First-principles data

Formula & Case & Functional & Remark & Result \\
\hline
a Ga vacancy near the interface of SiO2 on the polar faces of Al0.25Ga0.75N & 0.8 Å into the Al0.25Ga0.75N from interface 1, the metal face, (0001), of Al0.25Ga0.75N against SiO2, at a site bonded to 3 N + 1 O & r2SCAN meta-GGA & one site in one model; includes a wider rearrangement of the stack; not converged with the cell's size; the same calculation in HSE06 missed its lab check & transition level above valence band of Al0.25Ga0.75N (-2/-3) 2.23 eV \\
Ga vacancy near the Si₃N₄ interface on both polar faces of Al₀.₂₅Ga₀.₇₅N & 3.9 Å into the Al₀.₂₅Ga₀.₇₅N from interface 2 (N-face (000-1) Al₀.₂₅Ga₀.₇₅N against Si₃N₄), site bonded to 4 N & TASK & one site in one model; a nearby site is lower; a lower state of another sort isn't counted; the defect moves or rebonds away from this site; the same calculation in HSE06 missed its lab check & transition level above valence band of Al0.25Ga0.75N (-1/-2) 1.40 eV \\
V_Al near the interface of coherently strained Al₀.₂₅Ga₀.₇₅N on GaN(0001) & 4.2 Å into Al₀.₂₅Ga₀.₇₅N off interface 1, where GaN presents its Ga face (0001) to Al₀.₂₅Ga₀.₇₅N, 4×N coordination & HSE06 hybrid DFT & one site in one model; the defect moves or rebonds away from this site; this method missed its lab check & transition level above valence band of Al0.25Ga0.75N (+3/+2) 1.07 eV; transition level below conduction band of Al0.25Ga0.75N (+3/+2) 2.64 eV; transition level above valence band of GaN (+2/0) 0.90 eV; transition level below conduction band of GaN (+2/0) 2.31 eV; transition level above valence band of Al0.25Ga0.75N (+2/0) 1.08 eV; transition level below conduction band of Al0.25Ga0.75N (+2/0) 2.64 eV \\
vacant Al site near the boundary between Al₂O₃ and Al₀.₂₅Ga₀.₇₅N(0001) & depth 6.0 Å in Al₀.₂₅Ga₀.₇₅N, interface 1 = Ga-polar (0001) Al₀.₂₅Ga₀.₇₅N meeting Al₂O₃, 4 N nearest neighbours & HSE06 hybrid DFT & one site in one model; a metastable level; a broken-symmetry spin state; this method missed its lab check & transition level above valence band of Al0.25Ga0.75N (+1/0) 0.91 eV; transition level below conduction band of Al0.25Ga0.75N (+1/0) 2.81 eV; transition level above valence band of amorphous Al2O3 (+1/0) 1.11 eV; transition level below conduction band of amorphous Al2O3 (+1/0) 4.33 eV \\